First-principles data

Task: estimate the LC-ωPBE-D3(BJ)/SMD//B3LYP-D4 result for the aqueous cleavage of the Si-H bond of SiH2(SiH3)-H (a cluster model of silicon) by OH⁻ with N(CH3)4⁺ (3 further explicit waters, etchant at 1 mol/L, its parts already together, associative path) (remark: this method missed its lab check).
Answer: maximum Gibbs energy rise from the reactants or any minimum to a later transition state at 25 °C 65.3 kJ mol⁻¹ and log₁₀(k_TST/s⁻¹) per bond (25 °C, [preassociated etchant] = 1 M) 1.4

Q: What does transition-state theory on RPBE//r2SCAN+rVV10 give for the reaction SiH2Cl2(g) + NH2* → NH(SiH2Cl)* + HCl(g) (exchange with a surface group; the two bonds swap partners) at a surface Ga atom on otherwise clean (10-10)-oriented GaN surface (H on an adjacent N, 1.32 nm² surface cell) (remark: not checked against measurements; a barrierless path may exist; a lower path may exist)?
A: The log10 of the reaction rate per free site in s⁻¹ from the gas at 1 Torr and 700 °C is 0.5, the log10 of the reaction rate per free site in s⁻¹ from the gas at 1 Torr and 900 °C is 0.8, the log10 of the reaction rate per free site in s⁻¹ from the gas at 1 Torr and 1100 °C is 1.0, the log10 k_int (k_int in s⁻¹, from an intermediate) at 700 °C is 7.8, the log10 k_int (k_int in s⁻¹, from an intermediate) at 900 °C is 9.0 and the log10 k_int (k_int in s⁻¹, from an intermediate) at 1100 °C is 9.8.

Task: estimate the hybrid DFT (HSE06) result for Pd substituting for Si (Pd_Si) in zirconium silicate (I4_1/amd) (chemical potentials referenced to the elemental phases) (remark: a hybrid suits this metal reservoir poorly; not checked against measurements).
Answer: defect formation enthalpy with the Fermi energy at midgap 10.30 eV, q minimizing the formation energy E_f(q) at EF = Eg/2 above the VBM -1 e, formation energy at the VBM for charge state +1 10.29 eV, formation energy at the VBM for charge state 0 11.36 eV, formation energy at the VBM for charge state -1 13.53 eV and formation energy at the VBM for charge state -2 16.94 eV

Task: estimate the LAK ΔSCF on r2SCAN geometries result for the metal atom (of those within 4 Å) whose 1s level changes most at interstitial H (charge +1) in amorphous In-Ga oxide (In:Ga = 3:1) (remark: not checked against measurements; a learned potential made the glass; some sites aren't minima in HSE06; some sites include a lasting rearrangement of the glass).
Answer: intersite spread in the chemical shift of the Ga 2p photoelectron binding energy (1σ, restricted to the 8 sites where that atom is Ga) 0.23 eV

Q: What does r2SCAN on HSE06 geometries give for Ca on Al's site next to Zr on Al's site in alpha-Al2O3 (R-3c) (charge -1, spin 1/2, about C3 symmetry, nucleus: Ca with 6 O at 2.09 to 2.29 Å, part of the defect, 2.84 Å from the atom with the most spin)?
A: The ⁴³Ca quadrupolar coupling constant CQ is -4.42 MHz and the spin density integrated over the atom's Voronoi cell is 0.056 electrons.

Task: estimate the DD-r2SCAN result for substitutional O (O_Si) in silicon (spin-polarized, total moment 0 μB at charge state 0 and 1 μB at charge state -1) (remark: it has rearranged away from the named sites).
Answer: generalized coordinate change ΔQ, charge states 0/-1 2.02 amu^½ Å and maximum displacement of any atom between the q = 0 and q = -1 geometries 0.16 Å

Task: estimate the r2SCAN+rVV10 result for the reaction H(g) → H(surface) on initially bare Rh(100), after adsorbing 3.5 H per nm² (1.15 nm² cell) (remark: this method missed its lab check; its electronic state is in doubt).
Answer: mean energy change of the reaction on going from zero to this coverage -2.98 eV

Task: estimate the r2SCAN+rVV10 result for a parallel GaSe bilayer in AbbA AbbA stacking (at 8 GPa vertical pressure, sites listed from the bottom up, capitals for anions) (remark: not checked against measurements).
Answer: ΔE (ΔH) relative to AbbA BccB stacking 446.80 meV per unit cell and interlayer spacing d (between the facing atomic planes) 3.263 Å

Q: What does optB88-vdW//rev-vdW-DF2 give for Ir(C2H4)2Cp adsorbed on Ir(211) (remark: the same calculation in rev-vdW-DF2 missed its lab check on binding energies; an adsorbate's ring lies on the surface, and has nearly left its metal; some starts fell apart, so it may be short-lived)?
A: The harmonic-oscillator adsorption free energy at 10 Pa, 200 °C is -3.41 eV, the harmonic-oscillator adsorption free energy at 10 Pa, 300 °C is -3.11 eV and the harmonic-oscillator adsorption free energy at 10 Pa, 400 °C is -2.81 eV.

Task: estimate the r2SCAN+rVV10 result for the reaction Si-O + H2S → Si-SH + H-O of one molecule with one Si-O bond in amorphous Si-O-C network in which 9% of the atoms are C and none are H (model stoichiometry Si42C10O64) (single typical site: bond length 1.63 Å, Si under attack with 4 O neighbors, departing O with 2 Si neighbors and a bond angle of 134°) (remark: barely checked against measurements; the glass is a bond-switching model; probably about 0.2 eV too low, to judge by coupled cluster on molecules).
Answer: energy of the transition state with respect to the separated reactants (free molecule and glass) 2.44 eV and reaction barrier measured from the molecule's most stable state beside the bond 2.93 eV

Q: What does transition-state theory on r2SCAN+rVV10 give for the reaction Al-O + NH3 → Al-NH2 + H-O of one molecule with one Al-O bond in Al3O3N in the amorphous state (one representative scissile bond of 1.86 Å making angles of 129° and 140° at O, first shells: 5 O and 1 N around the attacked Al, 3 Al around the leaving O) (remark: not checked against measurements; a learned potential made the glass; other bonds change too; may be several orders of magnitude too high; the search is unsure in glasses with a metal; rough, as the saddle's unstable mode wasn't resolved; no tunnelling or back reaction)?
A: The log10 rate coefficient (s⁻¹, molecule already at the bond, 25 °C) is -8.0.

Task: estimate the optB88-vdW//rev-vdW-DF2 result for the reaction SiHCl3* → SiHCl2* + Cl* on Si-terminated PtSi(011) (axes b < a < c) precovered with 3.8 CH2CHCH2 per nm² (slab cell with a surface area of 1.58 nm²) (remark: not checked against measurements).
Answer: reaction energy at infinite separation of the adsorbed species -1.05 eV